Calculated properties

Co2Fe6Mn (space group R-3) by DFT-r2SCAN => energy of mixing ΔE_mix (reference states: Fe2Co and Fe2Mn, both in space group P-3m1) -46.10 meV per atom, Poisson's ratio (Voigt–Reuss–Hill average) 0.280, polycrystalline longitudinal elastic wave velocity v_l 5.872 km/s, v_t (polycrystal) 3.247 km/s, Debye temperature from elastic constants 473.2 K